First-principles data

With scalar-relativistic r2SCAN, we obtain for an isolated system of one neutral gallium atom and one neutral tungsten atom (most stable electronic state found, E = 0 for the dissociated atoms) (remark: not checked against measurements; lacks spin-orbit coupling, which matters here) an interaction energy (1.6 Å apart) of 11.16 eV, an interaction energy (1.8 Å apart) of 3.852 eV, an interaction energy (2 Å apart) of 0.353 eV, an interaction energy (2.2 Å apart) of -1.005 eV and an interaction energy (2.4 Å apart) of -1.713 eV.
With scalar-relativistic r2SCAN, we obtain for an isolated system of one neutral chlorine atom and one neutral cadmium atom (most stable electronic state found, E = 0 for the dissociated atoms) (remark: not checked against measurements) an interaction energy (2.2 Å apart) of -2.048 eV.
With scalar-relativistic LDA, we obtain for an isolated system of one neutral sodium atom and one neutral sulfur atom (most stable electronic state found, E = 0 for the dissociated atoms) (remark: not checked against measurements) an interaction energy (0.4 Å apart) of 843.7 eV, an interaction energy (0.45 Å apart) of 645.6 eV, an interaction energy (0.5 Å apart) of 497.5 eV, an interaction energy (0.6 Å apart) of 280.2 eV, an interaction energy (0.7 Å apart) of 161.4 eV and an interaction energy (0.8 Å apart) of 97.13 eV.
Calculations on an isolated system of one neutral aluminum atom and one neutral molybdenum atom (most stable electronic state found, E = 0 for the dissociated atoms) with scalar-relativistic PBE0 (remark: not checked against measurements) yield an interaction energy (1.1 Å apart) of 66.47 eV, an interaction energy (1.2 Å apart) of 43.16 eV, an interaction energy (1.3 Å apart) of 27.88 eV, an interaction energy (1.4 Å apart) of 18.01 eV, an interaction energy (1.5 Å apart) of 11.56 eV and an interaction energy (1.6 Å apart) of 7.325 eV.
With scalar-relativistic LDA, we obtain for an isolated system of one neutral zirconium atom and one neutral tin atom (most stable electronic state found, E = 0 for the dissociated atoms) (remark: not checked against measurements) an interaction energy (0.7 Å apart) of 983.5 eV, an interaction energy (0.8 Å apart) of 583.7 eV, an interaction energy (0.9 Å apart) of 359.0 eV, an interaction energy (1 Å apart) of 230.0 eV, an interaction energy (1.1 Å apart) of 151.7 eV and an interaction energy (1.2 Å apart) of 101.3 eV.
Calculations on an isolated system of one neutral argon atom and one neutral molybdenum atom (most stable electronic state found, E = 0 for the dissociated atoms) with scalar-relativistic CCSD(T) (remark: not checked against measurements) yield an interaction energy (0.8 Å apart) of 311.3 eV, an interaction energy (0.9 Å apart) of 194.7 eV, an interaction energy (1 Å apart) of 124.9 eV, an interaction energy (1.1 Å apart) of 83.31 eV, an interaction energy (1.2 Å apart) of 56.29 eV and an interaction energy (1.3 Å apart) of 38.34 eV.
With scalar-relativistic CCSD(T), we obtain for an isolated system of one neutral carbon atom and one neutral thallium atom (most stable electronic state found, E = 0 for the dissociated atoms) (remark: not checked against measurements) an interaction energy (0.6 Å apart) of 447.2 eV and an interaction energy (0.7 Å apart) of 258.5 eV.
Calculations on an isolated system of one neutral phosphorus atom and one neutral gold atom (most stable electronic state found, E = 0 for the dissociated atoms) with scalar-relativistic Hartree-Fock (remark: not checked against measurements) yield an interaction energy (0.25 Å apart) of 10957.2 eV, an interaction energy (0.3 Å apart) of 7015.7 eV, an interaction energy (0.35 Å apart) of 4719.7 eV, an interaction energy (0.4 Å apart) of 3283.8 eV, an interaction energy (0.45 Å apart) of 2330.2 eV and an interaction energy (0.5 Å apart) of 1685.6 eV.
With scalar-relativistic Hartree-Fock, we obtain for an isolated system of one neutral chromium atom and one neutral osmium atom (most stable electronic state found, E = 0 for the dissociated atoms) (remark: not checked against measurements) an interaction energy (0.7 Å apart) of 693.0 eV, an interaction energy (0.8 Å apart) of 390.0 eV and an interaction energy (0.9 Å apart) of 226.6 eV.
Calculations on an isolated system of one neutral copper atom and one neutral indium atom (most stable electronic state found, E = 0 for the dissociated atoms) with scalar-relativistic r2SCAN (remark: not checked against measurements) yield an interaction energy (2.2 Å apart) of -1.908 eV.
With scalar-relativistic PBE0, we obtain for an isolated system of one neutral boron atom and one neutral hafnium atom (most stable electronic state found, E = 0 for the dissociated atoms) (remark: not checked against measurements; lacks spin-orbit coupling, which matters here) an interaction energy (0.7 Å apart) of 184.6 eV, an interaction energy (0.8 Å apart) of 109.4 eV, an interaction energy (0.9 Å apart) of 64.68 eV, an interaction energy (1 Å apart) of 38.40 eV, an interaction energy (1.1 Å apart) of 23.03 eV and an interaction energy (1.2 Å apart) of 13.76 eV.
With scalar-relativistic MP2, we obtain for an isolated pair of neutral H and S atoms (lowest electronic state found, relative to the separate atoms) (remark: not checked against measurements) an interaction energy (0.25 Å apart) of 269.3 eV, an interaction energy (0.3 Å apart) of 191.2 eV, an interaction energy (0.35 Å apart) of 141.2 eV, an interaction energy (0.4 Å apart) of 106.2 eV, an interaction energy (0.45 Å apart) of 80.27 eV and an interaction energy (0.5 Å apart) of 60.51 eV.
Calculations on an isolated system of one neutral iridium atom and one neutral mercury atom (most stable electronic state found, E = 0 for the dissociated atoms) with scalar-relativistic LDA (remark: not checked against measurements; lacks spin-orbit coupling, which matters here) yield an interaction energy (1.2 Å apart) of 139.7 eV, an interaction energy (1.3 Å apart) of 89.91 eV, an interaction energy (1.4 Å apart) of 57.74 eV, an interaction energy (1.5 Å apart) of 36.89 eV, an interaction energy (1.6 Å apart) of 23.29 eV and an interaction energy (1.8 Å apart) of 8.455 eV.
With scalar-relativistic ωB97M-V, we obtain for an isolated system of one neutral oxygen atom and one neutral bismuth atom (most stable electronic state found, E = 0 for the dissociated atoms) (remark: not checked against measurements; lacks spin-orbit coupling, which matters here) an interaction energy (0.9 Å apart) of 133.8 eV, an interaction energy (1 Å apart) of 83.95 eV, an interaction energy (1.1 Å apart) of 51.56 eV, an interaction energy (1.2 Å apart) of 29.91 eV, an interaction energy (1.3 Å apart) of 16.06 eV and an interaction energy (1.4 Å apart) of 7.406 eV.
With scalar-relativistic ωB97M-V, we obtain for an isolated system of one neutral chromium atom and one neutral tellurium atom (most stable electronic state found, E = 0 for the dissociated atoms) (remark: not checked against measurements) an interaction energy (1.3 Å apart) of 48.39 eV, an interaction energy (1.4 Å apart) of 31.74 eV, an interaction energy (1.5 Å apart) of 20.82 eV, an interaction energy (1.6 Å apart) of 13.06 eV, an interaction energy (1.8 Å apart) of 4.119 eV and an interaction energy (2 Å apart) of 0.039 eV.
Calculations on an isolated system of one neutral neon atom and one neutral cesium atom (most stable electronic state found, E = 0 for the dissociated atoms) with scalar-relativistic r2SCAN (remark: not checked against measurements; the basis may hold a barely bound electron too tightly) yield an interaction energy (0.35 Å apart) of 2777.2 eV.
Calculations on an isolated pair of neutral Al and Nb atoms (lowest electronic state found, relative to the separate atoms) with scalar-relativistic CCSD(T) (remark: not checked against measurements) yield an interaction energy (1.4 Å apart) of 18.83 eV, an interaction energy (1.6 Å apart) of 7.569 eV, an interaction energy (2 Å apart) of 0.208 eV, an interaction energy (2.2 Å apart) of -1.308 eV and an interaction energy (2.4 Å apart) of -1.901 eV.
Calculations on an isolated system of one neutral magnesium atom and one neutral tin atom (most stable electronic state found, E = 0 for the dissociated atoms) with scalar-relativistic CCSD(T) (remark: not checked against measurements) yield an interaction energy (0.2 Å apart) of 10717.4 eV, an interaction energy (0.25 Å apart) of 6596.9 eV, an interaction energy (0.3 Å apart) of 4373.5 eV, an interaction energy (0.35 Å apart) of 3051.0 eV, an interaction energy (0.4 Å apart) of 2167.0 eV and an interaction energy (0.45 Å apart) of 1558.5 eV.
Calculations on an isolated system of one neutral vanadium atom and one neutral germanium atom (most stable electronic state found, E = 0 for the dissociated atoms) with scalar-relativistic PBE0 (remark: not checked against measurements) yield an interaction energy (0.25 Å apart) of 7934.4 eV, an interaction energy (0.3 Å apart) of 5149.1 eV, an interaction energy (0.35 Å apart) of 3536.2 eV, an interaction energy (0.4 Å apart) of 2506.4 eV, an interaction energy (0.45 Å apart) of 1738.0 eV and an interaction energy (0.5 Å apart) of 1231.3 eV.
Calculations on an isolated system of one neutral magnesium atom and one neutral iridium atom (most stable electronic state found, E = 0 for the dissociated atoms) with scalar-relativistic r2SCAN (remark: not checked against measurements) yield an interaction energy (0.25 Å apart) of 8735.7 eV, an interaction energy (0.3 Å apart) of 5570.9 eV, an interaction energy (0.35 Å apart) of 3736.5 eV, an interaction energy (0.4 Å apart) of 2606.7 eV, an interaction energy (0.45 Å apart) of 1862.7 eV and an interaction energy (0.5 Å apart) of 1350.2 eV.
With scalar-relativistic CCSD(T), we obtain for an isolated pair of neutral Al and Pb atoms (lowest electronic state found, relative to the separate atoms) (remark: not checked against measurements; lacks spin-orbit coupling, which matters here) an interaction energy (1 Å apart) of 136.4 eV, an interaction energy (1.1 Å apart) of 87.92 eV, an interaction energy (1.2 Å apart) of 57.82 eV, an interaction energy (1.3 Å apart) of 38.59 eV, an interaction energy (1.4 Å apart) of 25.95 eV and an interaction energy (1.5 Å apart) of 17.40 eV.
Calculations on an isolated system of one neutral magnesium atom and one neutral calcium atom (most stable electronic state found, E = 0 for the dissociated atoms) with scalar-relativistic CCSD(T) (remark: not checked against measurements) yield an interaction energy (0.125 Å apart) of 11918.7 eV, an interaction energy (0.15 Å apart) of 8693.0 eV, an interaction energy (0.2 Å apart) of 5013.4 eV, an interaction energy (0.25 Å apart) of 3144.1 eV, an interaction energy (0.3 Å apart) of 2124.2 eV and an interaction energy (0.35 Å apart) of 1527.4 eV.
Calculations on an isolated system of one neutral yttrium atom and one neutral ruthenium atom (most stable electronic state found, E = 0 for the dissociated atoms) with scalar-relativistic Hartree-Fock (remark: not checked against measurements) yield an interaction energy (0.7 Å apart) of 847.0 eV, an interaction energy (0.8 Å apart) of 516.8 eV, an interaction energy (0.9 Å apart) of 311.3 eV, an interaction energy (1 Å apart) of 187.4 eV, an interaction energy (1.1 Å apart) of 113.9 eV and an interaction energy (1.2 Å apart) of 69.62 eV.
Calculations on an isolated system of one neutral hafnium atom and one neutral bismuth atom (most stable electronic state found, E = 0 for the dissociated atoms) with scalar-relativistic ωB97M-V (remark: not checked against measurements; lacks spin-orbit coupling, which matters here) yield an interaction energy (2 Å apart) of 3.764 eV, an interaction energy (2.2 Å apart) of -0.161 eV and an interaction energy (2.4 Å apart) of -1.633 eV.